AgHf₄Si₄ (No. 12) by r2SCAN meta-GGA → mean Bader basin volume (Hf) 14.8 Å³, mean Bader basin volume (Ag) 18.5 Å³, mean Bader basin volume (Si) 18.9 Å³
Cu₂K₂PaTe₄ (No. 12) by r2SCAN+rVV10 → mean Bader basin volume (K) 22.2 Å³, mean Bader basin volume (Cu) 16.0 Å³, mean Bader basin volume (Pa) 22.7 Å³, mean Bader basin volume (Te) 42.7 Å³